Computed values

Q: What does r²SCAN+rVV10 on rescaled r²SCAN geometries give for Br trapped at a vacancy of Mo in MoN (space group Pnma) (Br next to 5 Mo and 6 N, host N displaced off the lattice sites) (remark: not checked against measurements; the small cell strains the interstitial, raising its energy; the small cell strains the trapped impurity, raising its energy)?
A: The binding energy of interstitial bromine to the vacancy excluding ZPE (positive for attraction) is 2.54 eV and the E_b(Br–vacancy) for interstitial Br (positive = bound, incl. r²SCAN ZPE) is 2.55 eV.

Task: estimate the DFT (r2SCAN) result for Br trapped at a vacancy of Al in CoAl (space group Pm-3m) (Br next to 8 Co and 6 Al) (remark: not checked against measurements; run without spin, though r2SCAN would give the crystal moments; the small cell strains the interstitial, raising its energy).
Answer: binding energy of interstitial bromine to the vacancy excluding ZPE (positive for attraction) 7.58 eV and binding energy E_b between the vacancy and the Br interstitial (zero-point vibrations included, positive if binding is favourable) 7.62 eV

Q: What does RPBE on rescaled r²SCAN geometries give for Br bound to the Mo vacancy in trimolybdenum silicide (space group Pm-3n) (Br coordination: 6 Mo + 3 Si) (remark: not checked against measurements; the small cell strains the interstitial, raising its energy)?
A: The binding energy of interstitial bromine to the vacancy excluding ZPE (positive for attraction) is 6.83 eV and the E_b(Br–vacancy) for interstitial Br (positive = bound, incl. r²SCAN ZPE) is 6.85 eV.